alpha-MoO3 (Pnma), interstitial Ar / r2SCAN+rVV10 / net atomic charge of Ar from Bader analysis, defect charge state +2: 0.04 e / net atomic charge of Ar from Bader analysis, defect charge state 0: 0.03 e